DFT results

Crystal, Space group, Case, Functional, Result
LiBO2, I-42d, manganese incorporated on the lithium sublattice, HSE06 hybrid DFT, (2+/+) level relative to the valence band maximum 1.37 eV; (2+/+) level's depth below the conduction band minimum 7.84 eV; (+/0) level relative to the valence band maximum 6.83 eV; (+/0) level's depth below the conduction band minimum 2.38 eV; (0/2−) level relative to the valence band maximum 7.70 eV; (0/2−) level's depth below the conduction band minimum 1.52 eV
Sr3Ga3SbSi2O14, P321, "neutral Ga vacancy, Ga-rich", r2SCAN meta-GGA, unrelaxed defect formation energy 11.05 eV; total moment difference (final − initial) 1 Bohr magnetons
zinc-blende GaSb, -, "interstitial silicon (Si_{i}) diffusion, net charge 0", RPA+ on HSE06's orbitals, three-dimensional diffusion barrier 0.44 eV
Hf2TiS6, C2/m, "(20-1) slab, terminated by 3 S over Hf2Ti, from the bulk band edges", HSE06 hybrid DFT, electron affinity (EA) 5.42 eV